DFT results

* Li3AlGa2O6 (C2/m, monoclinic): MACE-MPA-0 (machine-learned potential) E_f -2.35 eV per atom
* MgV2O6 (Amm2, orthorhombic): HSE06 hybrid DFT calculated band-gap energy 3.63 eV
* ordered W0.5Mo0.5Te2 (Cm, monoclinic), freestanding sheet, 2 layers: PBE+D3(BJ) mean nearest-neighbour distance 2.714 Å, distance between the outermost atomic planes 10.51 Å, mean interlayer spacing ⟨d⟩ 6.870 Å
* RuAl (P4/mmm, tetragonal), point defect Ga_Al, under -2.4% of biaxial strain in the (001) plane, 1 in 16: DFT (PBE) electronic density of states near the Fermi level (within about 0.4 eV) 0.704 states/eV per atom
* h-TiAl2, point defect Ta_Ti, 1 in 12: r2SCAN meta-GGA electronic density of states near the Fermi level (within about 0.4 eV) 0.424 states/eV per atom
* ordered W0.25Mo0.75Se2 (P-6m2, hexagonal), neutral point defect W_Mo (site 1 of 2), 48-atom cell: HSE06@PBE calculated largest energy gap near the Fermi level 1.360 eV, calculated energy gap between occupied and unoccupied states 1.360 eV
* WMo6(110) surface (C2/m, monoclinic), 8.7 Å film: DFT (PBE) E_surf 3.05 J m-2
* Sn3S2Se4 (Cm, monoclinic): r²SCAN+rVV10 directionally averaged hole effective mass (harmonic mean) 0.471 mₑ
* CoAl (P-6m2), (11-20) surface, 8.1 Å film: DFT (PBEsol) E_surf 2.21 J m-2
* PdAgCu2 (P4/mmm): DFT (PBEsol) lattice parameter a 3.934 Å, c-axis lattice parameter 3.485 Å
* HfTaS3Se (P3m1, trigonal), point defect Y_Hf, 1 in 4: PBE+D3(BJ) electronic density of states near the Fermi level (within about 0.4 eV) 0.331 states/eV per atom
* TiO2(001) surface (Pnma, orthorhombic), 9.0 Å film: r2SCAN meta-GGA E_surf 0.85 J m-2; vs measured: TiO2 (rutile, P42/mnm): mean surface energy = 2.2 J/m² (anhydrous surface)